Formula; Space group; Theory; Magnetic moment [Bohr magnetons per atom]
Cs2GeClF5; I4mm; r²SCAN+rVV10; 0.00